At the HSE06 level, MgMn3O(PO4)3 (P21/m, monoclinic) shows a theoretical band gap of 2.93 eV.